Within HSE06 on r²SCAN geometries, the nearest metal to an H on metal at an O vacancy holding one H (charge +1) in non-crystalline In–Ga–Zn oxide with [In]:[Ga]:[Zn] = 2:1:2 (remark: such values missed their lab check; a learned potential made the glass; some sites include a lasting rearrangement of the glass) is found to have an average magnitude of C_Q(⁶⁷Zn) over 4 such Zn sites of 22.5 MHz, a smallest absolute ⁶⁷Zn quadrupole coupling constant C_Q among 4 sites occupied by Zn of 16.7 MHz, a ⁶⁷Zn NMR quadrupolar coupling magnitude abs(C_Q), highest of 4 Zn sites of 28.3 MHz and a 1σ scatter of absolute ⁶⁷Zn C_Q values over 4 sites occupied by Zn of 4.8 MHz.
Within HSE06 on r²SCAN geometries, the metal atom (of those within 4 Å) whose 1s level changes most at an O vacancy (charge +2) in non-crystalline In–Ga–Zn oxide with [In]:[Ga]:[Zn] = 4:2:3 (remark: such values missed their lab check; a learned potential made the glass; some sites aren't minima in HSE06; some sites include a lasting rearrangement of the glass) is found to have an average magnitude of C_Q(⁶⁷Zn) over 11 such Zn sites of 36.1 MHz, a smallest absolute ⁶⁷Zn quadrupole coupling constant C_Q among 11 sites occupied by Zn of 12.6 MHz, a ⁶⁷Zn NMR quadrupolar coupling magnitude abs(C_Q), highest of 11 Zn sites of 60.0 MHz, a 1σ scatter of absolute ⁶⁷Zn C_Q values over 11 sites occupied by Zn of 15.3 MHz, a size of the quadrupole coupling C_Q of ⁶⁷Zn (mean over the 3 sites where it's bonded to 3 O) of 54.8 MHz and a size of the quadrupole coupling C_Q of ⁶⁷Zn (mean over the 8 sites where it's bonded to 4 O) of 29.1 MHz.
Within DFT-r2SCAN, the nearest metal to an H on metal at an O vacancy holding one H (charge +1) in low-density amorphous InGaZnO4 (5.24 g/cm³) (remark: such values missed their lab check; a learned potential made the glass; some sites aren't minima in HSE06; some sites include a lasting rearrangement of the glass) is found to have an average magnitude of C_Q(⁶⁷Zn) over 7 such Zn sites of 19.3 MHz, a smallest absolute ⁶⁷Zn quadrupole coupling constant C_Q among 7 sites occupied by Zn of 12.6 MHz, a ⁶⁷Zn NMR quadrupolar coupling magnitude abs(C_Q), highest of 7 Zn sites of 30.8 MHz, a 1σ scatter of absolute ⁶⁷Zn C_Q values over 7 sites occupied by Zn of 6.0 MHz, a magnitude of the ⁷¹Ga quadrupole coupling constant C_Q, averaged over 13 sites where the metal is Ga of 15.5 MHz and an absolute ⁷¹Ga C_Q (lowest of 13 sites where that metal is Ga) of 4.9 MHz.
Within DFT-r2SCAN, a metal with a share of the trapped electrons at interstitial H (charge -1; with two electrons trapped on metals) in amorphous Ga-Zn mixed oxide with a molar Ga-to-Zn ratio of 1:5 (remark: such values missed their lab check; a learned potential made the glass; some sites may ionize in a larger cell; most sites include a lasting rearrangement of the glass; most sites are probably less stable than at charge +1) is found to have an average magnitude of C_Q(⁶⁷Zn) over 12 such Zn sites of 26.8 MHz, a smallest absolute ⁶⁷Zn quadrupole coupling constant C_Q among 12 sites occupied by Zn of 15.4 MHz, a ⁶⁷Zn NMR quadrupolar coupling magnitude abs(C_Q), highest of 12 Zn sites of 39.7 MHz, a 1σ scatter of absolute ⁶⁷Zn C_Q values over 12 sites occupied by Zn of 9.3 MHz, a size of the quadrupole coupling C_Q of ⁶⁷Zn (mean over the 3 sites where it's bonded to 2 O) of 39.2 MHz and a size of the quadrupole coupling C_Q of ⁶⁷Zn (mean over the 9 sites where it's bonded to 3 O) of 22.7 MHz.
The nearest metal to an H on metal at an O vacancy holding one H (charge +1) in non-crystalline In–Ga–Zn oxide with [In]:[Ga]:[Zn] = 2:1:1 was studied in LAK on r²SCAN geometries (remark: such values missed their lab check; a learned potential made the glass; some sites include a lasting rearrangement of the glass), where its average magnitude of C_Q(⁶⁷Zn) over 6 such Zn sites equals 21.6 MHz, its smallest absolute ⁶⁷Zn quadrupole coupling constant C_Q among 6 sites occupied by Zn equals 15.8 MHz, its ⁶⁷Zn NMR quadrupolar coupling magnitude abs(C_Q), highest of 6 Zn sites equals 32.4 MHz and its 1σ scatter of absolute ⁶⁷Zn C_Q values over 6 sites occupied by Zn equals 5.9 MHz.
The metal atom (of those within 4 Å) whose 1s level changes most at interstitial H (charge +1) in non-crystalline In–Ga–Zn oxide with [In]:[Ga]:[Zn] = 1:2:1 was studied in DFT-r2SCAN (remark: such values missed their lab check; a learned potential made the glass; some sites include a lasting rearrangement of the glass), where its average magnitude of C_Q(⁶⁷Zn) over 5 such Zn sites equals 23.8 MHz, its smallest absolute ⁶⁷Zn quadrupole coupling constant C_Q among 5 sites occupied by Zn equals 18.2 MHz, its ⁶⁷Zn NMR quadrupolar coupling magnitude abs(C_Q), highest of 5 Zn sites equals 30.1 MHz, its 1σ scatter of absolute ⁶⁷Zn C_Q values over 5 sites occupied by Zn equals 5.2 MHz, its magnitude of the ⁷¹Ga quadrupole coupling constant C_Q, averaged over 5 sites where the metal is Ga equals 19.1 MHz and its absolute ⁷¹Ga C_Q (lowest of 5 sites where that metal is Ga) equals 11.7 MHz.
The nearest metal to an H on metal at interstitial H (charge -1) in amorphous In-Zn mixed oxide with a molar In-to-Zn ratio of 1:2 was studied in LAK on r²SCAN geometries (remark: such values missed their lab check; a learned potential made the glass; some sites may ionize in a larger cell; some sites aren't minima in HSE06; some sites include a lasting rearrangement of the glass; most sites probably have a lower form), where its average magnitude of C_Q(⁶⁷Zn) over 7 such Zn sites equals 20.9 MHz, its smallest absolute ⁶⁷Zn quadrupole coupling constant C_Q among 7 sites occupied by Zn equals 16.4 MHz, its ⁶⁷Zn NMR quadrupolar coupling magnitude abs(C_Q), highest of 7 Zn sites equals 29.1 MHz and its 1σ scatter of absolute ⁶⁷Zn C_Q values over 7 sites occupied by Zn equals 4.4 MHz.
Within HSE06 on r²SCAN geometries, the metal atom (of those within 4 Å) whose 1s level changes most at interstitial H (charge +1) in non-crystalline In–Ga–Zn oxide with [In]:[Ga]:[Zn] = 1:3:2 (remark: such values missed their lab check; a learned potential made the glass) is found to have an average magnitude of C_Q(⁶⁷Zn) over 10 such Zn sites of 32.6 MHz, a smallest absolute ⁶⁷Zn quadrupole coupling constant C_Q among 10 sites occupied by Zn of 18.7 MHz, a ⁶⁷Zn NMR quadrupolar coupling magnitude abs(C_Q), highest of 10 Zn sites of 52.5 MHz, a 1σ scatter of absolute ⁶⁷Zn C_Q values over 10 sites occupied by Zn of 11.3 MHz, a magnitude of the ⁷¹Ga quadrupole coupling constant C_Q, averaged over 8 sites where the metal is Ga of 18.4 MHz and an absolute ⁷¹Ga C_Q (lowest of 8 sites where that metal is Ga) of 5.9 MHz.
Within LAK on r²SCAN geometries, the nearest metal to an H on metal at an O vacancy holding one H (charge -1; with two electrons trapped on metals) in amorphous In-Ga-Zn oxide (In:Ga:Zn = 3:1:2) (remark: such values missed their lab check; a learned potential made the glass; some sites may ionize in a larger cell; most sites are probably less stable than at charge +1) is found to have an average magnitude of C_Q(⁶⁷Zn) over 4 such Zn sites of 19.2 MHz, a smallest absolute ⁶⁷Zn quadrupole coupling constant C_Q among 4 sites occupied by Zn of 15.1 MHz, a ⁶⁷Zn NMR quadrupolar coupling magnitude abs(C_Q), highest of 4 Zn sites of 21.8 MHz and a 1σ scatter of absolute ⁶⁷Zn C_Q values over 4 sites occupied by Zn of 2.9 MHz.
Within LAK on r²SCAN geometries, the nearest metal to an H on metal at interstitial H (charge -1) in non-crystalline In–Ga–Zn oxide with [In]:[Ga]:[Zn] = 1:3:6 (remark: such values missed their lab check; a learned potential made the glass; some sites include a lasting rearrangement of the glass; most sites probably have a lower form) is found to have an average magnitude of C_Q(⁶⁷Zn) over 9 such Zn sites of 17.5 MHz, a smallest absolute ⁶⁷Zn quadrupole coupling constant C_Q among 9 sites occupied by Zn of 10.8 MHz, a ⁶⁷Zn NMR quadrupolar coupling magnitude abs(C_Q), highest of 9 Zn sites of 28.4 MHz, a 1σ scatter of absolute ⁶⁷Zn C_Q values over 9 sites occupied by Zn of 5.4 MHz, a magnitude of the ⁷¹Ga quadrupole coupling constant C_Q, averaged over 7 sites where the metal is Ga of 19.9 MHz and an absolute ⁷¹Ga C_Q (lowest of 7 sites where that metal is Ga) of 13.5 MHz.
Within HSE06 on r²SCAN geometries, the nearest metal to an H on metal at an O vacancy holding one H (charge +1) in non-crystalline In–Ga–Zn oxide with [In]:[Ga]:[Zn] = 1:1:4 (remark: such values missed their lab check; a learned potential made the glass; some sites include a lasting rearrangement of the glass) is found to have an average magnitude of C_Q(⁶⁷Zn) over 6 such Zn sites of 19.2 MHz, a smallest absolute ⁶⁷Zn quadrupole coupling constant C_Q among 6 sites occupied by Zn of 6.1 MHz, a ⁶⁷Zn NMR quadrupolar coupling magnitude abs(C_Q), highest of 6 Zn sites of 35.6 MHz, a 1σ scatter of absolute ⁶⁷Zn C_Q values over 6 sites occupied by Zn of 9.9 MHz, a magnitude of the ⁷¹Ga quadrupole coupling constant C_Q, averaged over 5 sites where the metal is Ga of 21.7 MHz and an absolute ⁷¹Ga C_Q (lowest of 5 sites where that metal is Ga) of 10.6 MHz.
The metal atom (of those within 4 Å) whose 1s level changes most at an O vacancy (charge +2) in amorphous In-Zn mixed oxide with a molar In-to-Zn ratio of 1:3 was studied in DFT-r2SCAN (remark: such values missed their lab check; a learned potential made the glass; some sites include a lasting rearrangement of the glass), where its average magnitude of C_Q(⁶⁷Zn) over 15 such Zn sites equals 37.4 MHz, its smallest absolute ⁶⁷Zn quadrupole coupling constant C_Q among 15 sites occupied by Zn equals 14.5 MHz, its ⁶⁷Zn NMR quadrupolar coupling magnitude abs(C_Q), highest of 15 Zn sites equals 57.3 MHz, its 1σ scatter of absolute ⁶⁷Zn C_Q values over 15 sites occupied by Zn equals 16.5 MHz, its size of the quadrupole coupling C_Q of ⁶⁷Zn (mean over the 7 sites where it's bonded to 3 O) equals 53.5 MHz and its size of the quadrupole coupling C_Q of ⁶⁷Zn (mean over the 8 sites where it's bonded to 4 O) equals 23.2 MHz.
The metal atom (of those within 4 Å) whose 1s level changes most at an O vacancy (charge +2) in non-crystalline In–Ga–Zn oxide with [In]:[Ga]:[Zn] = 1:1:2 was studied in HSE06 on r²SCAN geometries (remark: such values missed their lab check; a learned potential made the glass; some sites include a lasting rearrangement of the glass), where its average magnitude of C_Q(⁶⁷Zn) over 9 such Zn sites equals 50.4 MHz, its smallest absolute ⁶⁷Zn quadrupole coupling constant C_Q among 9 sites occupied by Zn equals 39.0 MHz, its ⁶⁷Zn NMR quadrupolar coupling magnitude abs(C_Q), highest of 9 Zn sites equals 58.4 MHz and its 1σ scatter of absolute ⁶⁷Zn C_Q values over 9 sites occupied by Zn equals 5.9 MHz.
The metal atom (of those within 4 Å) whose 1s level changes most at an O vacancy (charge +2) in amorphous In-Zn mixed oxide with a molar In-to-Zn ratio of 1:5 was studied in LAK on r²SCAN geometries (remark: such values missed their lab check; a learned potential made the glass; some sites include a lasting rearrangement of the glass), where its average magnitude of C_Q(⁶⁷Zn) over 7 such Zn sites equals 41.3 MHz, its smallest absolute ⁶⁷Zn quadrupole coupling constant C_Q among 7 sites occupied by Zn equals 12.2 MHz, its ⁶⁷Zn NMR quadrupolar coupling magnitude abs(C_Q), highest of 7 Zn sites equals 59.7 MHz and its 1σ scatter of absolute ⁶⁷Zn C_Q values over 7 sites occupied by Zn equals 20.0 MHz.
The metal atom (of those within 4 Å) whose 1s level changes most at an O vacancy (charge +2) in amorphous Ga-Zn oxide (Ga:Zn = 1:1) was studied in LAK on r²SCAN geometries (remark: such values missed their lab check; a learned potential made the glass; some sites include a lasting rearrangement of the glass), where its average magnitude of C_Q(⁶⁷Zn) over 6 such Zn sites equals 39.3 MHz, its smallest absolute ⁶⁷Zn quadrupole coupling constant C_Q among 6 sites occupied by Zn equals 15.8 MHz, its ⁶⁷Zn NMR quadrupolar coupling magnitude abs(C_Q), highest of 6 Zn sites equals 56.4 MHz, its 1σ scatter of absolute ⁶⁷Zn C_Q values over 6 sites occupied by Zn equals 17.1 MHz, its size of the quadrupole coupling C_Q of ⁶⁷Zn (mean over the 3 sites where it's bonded to 3 O) equals 54.1 MHz and its size of the quadrupole coupling C_Q of ⁶⁷Zn (mean over the 3 sites where it's bonded to 4 O) equals 24.5 MHz.